Relaxed structures from a DFT study of the aqueous equilibrium [Hg(C3H3O4)(H2O)4]⁺ ⇌ [Hg(C3H3O4)(OH)(H2O)2] + H2O + H⁺; ligand, in any protonation state: malonate

They can include metastable forms and fragments. Learned potentials proposed many of the starting structures.

A dissolved species (3 C, 13 H, 1 Hg and 9 O atoms, charge +1, singlet), relaxed in B3LYP-D4 in a continuum of water:
26
pbc="F F F"
Hg -0.089 0.447 1.317
O -0.236 -2.204 -2.057
C -0.287 -1.501 -3.053
O -0.646 -1.978 -4.242
C 0.045 -0.029 -3.107
C 0.487 0.485 -1.743
O -0.459 0.698 -0.91
O 1.706 0.628 -1.515
H 0.832 0.117 -3.861
H -0.855 0.504 -3.45
O 2.282 0.99 1.063
O 0.224 -1.94 0.717
O -0.594 2.705 2.155
O 0.144 -0.15 3.611
O -2.472 -0.081 1.669
H -0.845 -2.932 -4.172
H 2.215 0.953 0.068
H 2.405 1.927 1.285
H 1.152 -2.179 0.869
H 0.102 -1.993 -0.257
H -0.552 2.694 3.126
H 0.121 3.304 1.884
H 1.044 0.065 3.911
H 0.074 -1.116 3.702
H -2.918 -0.051 0.806
H -2.88 0.636 2.182

A dissolved species (3 C, 11 H, 1 Hg and 8 O atoms, charge +1, singlet), relaxed in B3LYP-D4 in a continuum of water:
23
pbc="F F F"
Hg -0.121 -0.487 1.338
O 0.187 -0.012 -2.957
C 0.719 1.081 -3.065
O 1.208 1.53 -4.217
C 0.899 2.076 -1.941
C 0.335 1.506 -0.652
O -0.822 1.765 -0.292
O 1.117 0.689 -0.031
H 0.383 3.007 -2.218
H 1.974 2.294 -1.845
O -2.318 -0.568 2.184
O 0.479 0.246 3.61
O -0.918 -1.607 -0.81
O 0.173 -2.651 2.255
H 1.071 0.865 -4.92
H -2.523 -1.471 2.483
H -2.954 -0.387 1.471
H -0.315 0.628 4.019
H 1.105 0.987 3.545
H -0.509 -2.483 -0.88
H -0.522 -1.083 -1.539
H 0.903 -2.647 2.898
H 0.449 -3.277 1.565

A dissolved species (3 C, 9 H, 1 Hg and 7 O atoms, charge +1, singlet), relaxed in B3LYP-D4 in a continuum of water:
20
pbc="F F F"
Hg 0.262 -1.183 -0.851
O 0.46 2.905 1.523
C -0.412 2.599 2.313
O -0.665 3.291 3.424
C -1.342 1.416 2.167
C -1.031 0.613 0.916
O -0.052 -0.227 1.039
O -1.665 0.772 -0.132
H -1.245 0.788 3.065
H -2.374 1.793 2.126
O -0.678 -1.347 -2.963
O 2.38 -1.069 -1.961
O 0.459 -3.549 -1.05
H -0.057 4.053 3.485
H -1.125 -0.515 -3.2
H 0.01 -1.473 -3.64
H 2.246 -0.783 -2.881
H 2.933 -0.377 -1.56
H 0.681 -3.948 -0.192
H 1.213 -3.756 -1.629

A dissolved species (3 C, 13 H, 1 Hg and 9 O atoms, charge +1, singlet), relaxed in B3LYP-D4 in a continuum of water:
26
pbc="F F F"
Hg 0.764 -0.992 0.547
O -0.989 2.835 -0.408
C -1.994 2.599 -1.058
O -2.941 3.51 -1.261
C -2.319 1.282 -1.724
C -1.197 0.274 -1.514
O -1.188 -0.297 -0.37
O -0.361 0.1 -2.424
H -2.488 1.471 -2.794
H -3.262 0.913 -1.291
O 1.269 1.446 0.594
O -0.258 -0.924 2.79
O 2.863 -1.212 1.66
O 0.506 -3.424 0.769
O 1.796 -1.256 -1.653
H -2.698 4.348 -0.822
H 1.344 1.739 1.516
H 0.469 1.898 0.245
H -0.935 -0.227 2.798
H 0.412 -0.624 3.426
H 3.555 -0.785 1.127
H 3.114 -2.151 1.69
H 1.315 -3.863 0.457
H 0.449 -3.651 1.712
H 1.024 -0.814 -2.104
H 1.75 -2.192 -1.906

A dissolved species (3 C, 9 H, 1 Hg and 7 O atoms, charge +1, singlet), relaxed in B3LYP-D4 in a continuum of water:
20
pbc="F F F"
Hg 0.157 -1.052 -1.037
O 0.383 2.953 1.489
C -0.417 2.576 2.324
O -0.595 3.189 3.494
C -1.333 1.383 2.172
C -1.084 0.644 0.869
O -0.057 -0.148 0.885
O -1.807 0.804 -0.119
H -1.175 0.714 3.031
H -2.372 1.743 2.209
O -0.663 -1.461 -3.119
O 2.311 -0.991 -2.119
O 0.429 -3.457 -0.876
H -0.002 3.964 3.555
H -1.114 -0.677 -3.48
H 0.065 -1.649 -3.739
H 2.389 -0.188 -2.661
H 3.012 -0.911 -1.45
H 0.711 -3.699 0.022
H 1.161 -3.736 -1.451

A dissolved species (3 C, 9 H, 1 Hg and 7 O atoms, charge +1, singlet), relaxed in B3LYP-D4 in a continuum of water:
20
pbc="F F F"
Hg 0.293 -1.196 -0.835
O 0.504 2.885 1.576
C -0.405 2.599 2.331
O -0.707 3.315 3.414
C -1.327 1.412 2.17
C -0.997 0.617 0.918
O -0.049 -0.254 1.06
O -1.59 0.814 -0.147
H -1.233 0.782 3.067
H -2.362 1.782 2.12
O -0.708 -1.315 -2.933
O 2.411 -1.075 -1.929
O 0.473 -3.558 -1.052
H -0.098 4.076 3.489
H -1.215 -0.501 -3.099
H -0.036 -1.345 -3.636
H 2.284 -1.096 -2.893
H 2.83 -0.216 -1.75
H 0.738 -3.955 -0.205
H 1.197 -3.769 -1.666

A dissolved species with 12 outer waters (3 C, 37 H, 1 Hg and 21 O atoms, charge +1, singlet), relaxed in B3LYP-D4 in a continuum of water:
62
pbc="F F F"
Hg 0.925 -0.305 -0.302
O 0.602 3.776 -1.932
C -0.392 3.224 -2.398
O -1.587 3.324 -1.86
C -0.306 2.309 -3.601
C 0.395 1.031 -3.127
O -0.191 0.437 -2.151
O 1.462 0.666 -3.649
H 0.282 2.791 -4.391
H -1.31 2.057 -3.969
O 2.067 2.011 -0.22
O -0.386 0.38 1.562
O 2.6 -0.792 1.29
O -0.231 -2.438 -0.395
O 2.706 -1.051 -1.958
H -1.548 3.788 -0.959
H 1.646 2.393 0.587
H 1.732 2.573 -0.946
H -1.34 0.49 1.289
H -0.065 1.287 1.791
H 3.407 -0.424 0.865
H 2.743 -1.774 1.331
H 0.489 -3.055 -0.666
H -0.412 -2.581 0.571
H 2.349 -0.493 -2.696
H 3.468 -0.558 -1.58
O -3.459 -2.058 1.594
H -2.573 -2.282 1.964
H -4.112 -2.428 2.206
O -1.536 4.267 0.583
H -2.353 3.896 1.023
H -1.582 5.23 0.692
O -2.93 -2.524 -1.153
H -1.958 -2.584 -1.025
H -3.266 -2.443 -0.234
O -2.905 0.185 -1.796
H -1.95 0.344 -1.979
H -2.97 -0.794 -1.688
O 0.522 2.937 1.841
H 0.779 3.366 2.67
H -0.185 3.501 1.44
O -3.617 3.053 1.748
H -4.485 3.306 1.398
H -3.477 2.118 1.449
O 1.075 -3.934 3.364
H 1.485 -3.607 4.179
H 1.767 -3.833 2.668
O -2.967 0.573 0.879
H -2.984 0.499 -0.113
H -3.288 -0.299 1.204
O -0.812 -2.338 2.241
H -0.157 -2.88 2.75
H -0.519 -1.407 2.295
O 2.892 -3.489 1.337
H 3.8 -3.805 1.457
H 2.657 -3.682 0.394
O 4.358 0.538 -0.386
H 5.238 0.939 -0.35
H 3.704 1.274 -0.341
O 2.08 -3.622 -1.248
H 2.394 -2.772 -1.641
H 2.233 -4.312 -1.909

A dissolved species with 12 outer waters (3 C, 35 H, 1 Hg and 20 O atoms, charge +1, singlet), relaxed in B3LYP-D4 in a continuum of water:
59
pbc="F F F"
Hg -0.152 0.308 1.249
O 0.851 0.662 -2.99
C 1.722 1.531 -3.022
O 2.386 1.862 -4.098
C 2.132 2.33 -1.8
C 1.23 1.987 -0.632
O 0.191 2.633 -0.417
O 1.573 0.953 0.053
H 2.068 3.4 -2.044
H 3.182 2.087 -1.575
O -2.262 0.193 1.944
O 0.617 1.215 3.434
O -0.604 -0.861 -1.082
O 0.442 -1.91 2.108
H 2.129 1.315 -4.93
H -2.398 -0.751 2.233
H -2.882 0.368 1.154
H -0.225 1.527 3.849
H 1.18 2.01 3.248
H -0.108 -1.699 -0.934
H -0.079 -0.331 -1.718
H 1.267 -1.752 2.626
H 0.648 -2.475 1.324
O 2.429 3.111 2.737
H 3.046 2.403 2.428
H 2.886 3.547 3.472
O -0.177 -0.867 -5.068
H 0.146 -0.393 -4.269
H 0.025 -1.801 -4.906
O -2.176 -2.394 2.653
H -2.457 -2.701 3.528
H -1.19 -2.343 2.676
O 2.443 -0.813 3.594
H 2.765 -1.115 4.457
H 1.784 -0.102 3.779
O 1.794 0.583 -6.263
H 1.087 -0.057 -5.996
H 2.539 0.038 -6.562
O -3.775 0.637 -0.123
H -3.25 1.255 -0.69
H -3.715 -0.223 -0.599
O -3.132 -1.748 -1.394
H -2.204 -1.402 -1.444
H -3.409 -1.908 -2.309
O -2.269 -3.853 0.246
H -2.673 -3.197 -0.365
H -2.338 -3.431 1.13
O -1.925 1.871 4.169
H -2.235 1.295 3.436
H -2.291 1.477 4.976
O 0.346 -3.286 -0.218
H 0.862 -3.997 -0.627
H -0.577 -3.635 -0.089
O 3.79 0.902 1.775
H 3.468 0.247 2.432
H 3.133 0.847 1.051
O -2.241 2.267 -1.735
H -1.367 2.404 -1.312
H -2.045 1.778 -2.549
